Simulation summary

1. Au substituting for Si at the Σ19 (331)[1-10] symmetric tilt grain boundary in diamond-cubic Si, substituting for Si 3.8 Å from the boundary plane, charge 0, one solute atom per 0.97 nm²: r2SCAN (remark: not checked against measurements) segregation energy from a substitutional site in bulk Si (negative if bound) -0.12 eV
2. gas-phase dissociation RhCp → Rh + Cp: r²SCAN-D4//ωB97X-D3(BJ) (remark: not checked against measurements; a ground state's spin is unsure; an atom's spin-orbit lowering may be too small) bond dissociation energy at 0 K 3.12 eV